Computed values

With AM05, we obtain for Ru4V3Zr in Im-3m (remark: doubtful: it includes the strain energy of another functional's geometry) an energy of mixing from VRu and ZrRu in the Pm-3m structure of 90.64 meV/atom.
With DFT (PBEsol), we obtain for Ru4VZr3 in Im-3m an energy of mixing from VRu and ZrRu in the Pm-3m structure of 80.71 meV/atom, a Poisson's ratio (Hill average) of 0.328, a longitudinal speed of sound in a polycrystal of 5.776 km/s, a transverse speed of sound in a polycrystal of 2.924 km/s and an elastic Debye temperature of 387.6 K.